First-principles data

According to PET-MAD-S 1.6 (machine-learned potential), InAl5P4As2 (P3m1) (on the lattice of InAl5P4Sb2) has a min. optical phonon freq. at Γ (imag. as negative) of 42.69 cm⁻¹.
At the v2-sregTM level, Ni2B (I4/mcm) shows a density of states N(E) averaged over approximately EF ± 0.2 eV of 0.609 states/eV per atom.